Calculated properties

Calculations on orthorhombic LaNiNH [Pmmm] with r²SCAN yield a density of 7.00 g/cm³, a cohesive energy of 4.69 eV/atom and a states at Fermi level of 0.439 per eV per atom. Calculations on Te2Cl [C2/m] with r2SCAN+D4 yield a density of 4.97 g/cm³ and an energy above competing phases of 39 meV/atom. As measured, Te2Cl (Pnma) has a density of 5.08 g/cm³ (single crystal, X-ray density, X-ray diffraction). Calculations on trigonal CuZr3Te6 [P31m] (spin-restricted) with r²SCAN yield a density of 6.36 g/cm³, a cohesive energy of 4.37 eV/atom and a states at Fermi level of 0.317 per eV per atom. Calculations on LiBa2NiN2 [Pmmm] with r²SCAN yield a density of 5.18 g/cm³, an energy above competing phases of 46 meV/atom, a cohesive energy of 3.83 eV/atom and a states at Fermi level of 0.24 per eV per atom.